Calculated properties

- Ta_Hf at the 180° domain wall on (010) in polar orthorhombic HfO2 (space group Pca2_1), DW type: locally Pbca with tetragonal pattern inverted and no polar-layer offset, charge: +1, defect position in nonpolar parent cell: (0, 0, 0), DW area per defect: 53 Å², DW motion: O through the cation plane: HSE06 on r²SCAN+rVV10 geometries (remark: not checked against measurements; uncorrected for its images' field, which can attract the wall) E_b (wall step through the defect, easier direction) 1.016 eV, activation energy of the single wall step that crosses the defect, taken in the harder direction 1.024 eV, overall DW propagation barrier across the defect site (easier direction) 1.075 eV, overall energy barrier for the domain wall to pass the defect, harder direction 1.075 eV
- paired Mg_Al and O_N substituents at the 180° DW on (21-30) in wz-AlN, IDB* domain wall, kink-to-kink distance 2½ cells, step carried by the kinks already present, charge 0, two-site defect at (0.333, 0.667, 0) and (0.333, 0.667, -0.5) of the nonpolar parent unit cell, planar defect density of 1 per 82 Å² of wall: r²SCAN+rVV10 (remark: not checked against measurements) E_b (wall step through the defect, easier direction) 0.509 eV, activation energy of the single wall step that crosses the defect, taken in the harder direction 0.808 eV, overall DW propagation barrier across the defect site (easier direction) 1.220 eV, overall energy barrier for the domain wall to pass the defect, harder direction 1.619 eV, intrinsic domain-wall motion barrier (no defect) for the same wall area 1.025 eV
- Ca in place of Pb at the 180° domain wall on (100) in tetragonal PbTiO3, with a and b clamped to SrTiO3, charge 0, defect at (0, 0, 0) of the non-polar parent's cell, one defect per 65 Å² of wall, wall moving held flat: PBEsol on r²SCAN+rVV10 geometries (remark: not checked against measurements) E_b (wall step through the defect, easier direction) 0.308 eV, activation energy of the single wall step that crosses the defect, taken in the harder direction 0.360 eV, overall DW propagation barrier across the defect site (easier direction) 0.362 eV, overall energy barrier for the domain wall to pass the defect, harder direction 0.363 eV, intrinsic domain-wall motion barrier (no defect) for the same wall area 0.317 eV
- Cd in place of Al at the 180° domain wall on (10-10) in wurtzite AlN, the zigzag inversion boundary IDB*, charge -1, one defect per 93 Å² of wall, wall moving held flat: PBEsol on r²SCAN+rVV10 geometries (remark: not checked against measurements; uncorrected for its images' field, which can attract the wall) E_b (wall step through the defect, easier direction) 3.012 eV, activation energy of the single wall step that crosses the defect, taken in the harder direction 3.295 eV, overall DW propagation barrier across the defect site (easier direction) 3.270 eV, overall energy barrier for the domain wall to pass the defect, harder direction 3.308 eV